DFT-r2SCAN predicts that CaPdSn6 (Amm2, No. 38) has a mean Bader charge (Ca) of 1.37 e, a mean Bader charge (Pd) of -0.73 e and a mean Bader charge (Sn) of -0.11 e.

DFT-r2SCAN predicts that Cs2PtF6 (cesium hexafluoroplatinate(IV)) (Fm-3m, No. 225) has a mean Bader charge (Cs) of 0.94 e, a mean Bader charge (Pt) of 1.98 e and a mean Bader charge (F) of -0.64 e.